Computed values

crystal	space group	case	observed	method	remark	result
cesium zinc phosphide (CsZnP)	P6₃/mmc	-	-	PET-OMat-S (machine-learned potential)	-	wavenumber of the lowest-lying optical phonon at the Brillouin zone centre (negative if imaginary) 35.75 1/cm; average lattice thermal conductivity at 300 K 2.147 W/(m K); κ_lat ⊥ c at 300 K 2.826 W/(m K); c-axis phonon thermal conductivity κ_ph at T = 300 K 0.789 W/(m K); isotopically pure lattice thermal conductivity κ_pure at 300 K, averaged over x, y and z 2.206 W/(m K)
zinc hafnium oxide (ZnHfO₃)	R3c	-	-	MACE-MPA-0 (machine-learned potential)	doubtful	wavenumber of the lowest-lying optical phonon at the Brillouin zone centre (negative if imaginary) 42.53 1/cm
epsilon-Cu₃Sn	Pmmn	+1.5% shear strain between [010] and [100]	-	r²SCAN	-	wavenumber of the lowest-lying optical phonon at the Brillouin zone centre (negative if imaginary) 92.84 1/cm
vacancy-ordered double perovskite cesium hexachloroplatinate	-	at 2 GPa	-	PBEsol	-	wavenumber of the lowest-lying optical phonon at the Brillouin zone centre (negative if imaginary) 58.98 1/cm; average lattice thermal conductivity at 300 K 1.157 W/(m K); isotopically pure lattice thermal conductivity κ_pure at 300 K, averaged over x, y and z 1.168 W/(m K)
magnesium cadmium zinc sulfide (MgCdZn₃S₅)	R3m	-	-	PBEsol	-	wavenumber of the lowest-lying optical phonon at the Brillouin zone centre (negative if imaginary) 35.47 1/cm; average high-frequency dielectric constant 5.718; zero-frequency electronic refractive index (directional average) 2.391
magnesium lanthanum tantalum oxide (Mg₂LaTaO₆)	R3̄	-	-	r²SCAN	-	wavenumber of the lowest-lying optical phonon at the Brillouin zone centre (negative if imaginary) 69.02 1/cm; average high-frequency dielectric constant 3.981; zero-frequency electronic refractive index (directional average) 1.995; extraordinary minus ordinary refractive index 0.045
silica	C222₁	-	SiO2 (amorphous): electronic permittivity 2.13 (293 K, square of refractive index); SiO2 (amorphous, fused quartz): refractive index 1.47 (approximate)	r²SCAN	-	wavenumber of the lowest-lying optical phonon at the Brillouin zone centre (negative if imaginary) 51.73 1/cm; average high-frequency dielectric constant 2.153; zero-frequency electronic refractive index (directional average) 1.467
cesium sodium thallium fluoride (Cs₂NaTlF₆)	Fm3̄m	-	-	HSE06	-	wavenumber of the lowest-lying optical phonon at the Brillouin zone centre (negative if imaginary) 65.91 1/cm